When Y₃GaCu₄O₈ in #12 is calculated with SevenNet-l3i5 (machine-learned potential), the shear modulus (Hill average) is 33.36 GPa, the Young's modulus (Hill average) is 91.23 GPa, the highest zone-centre vibration of the computed cell is 713.2 cm⁻¹, the energy of mixing from YCuO2 and GaCuO2 in the P63/mmc structure is 52.76 meV/atom, the Poisson's ratio (Hill average) is 0.367 and the longitudinal speed of sound in a polycrystal is 5.574 km/s.
When In2Ga2AlN5 in C2 is calculated with PET-OMat-S (machine-learned potential), the shear modulus (Hill average) is 84.20 GPa, the Young's modulus (Hill average) is 212.5 GPa, the Poisson's ratio (Hill average) is 0.262, the Vickers hardness (empirical estimate) is 12.71 GPa, the longitudinal speed of sound in a polycrystal is 6.639 km/s and the transverse speed of sound in a polycrystal is 3.771 km/s.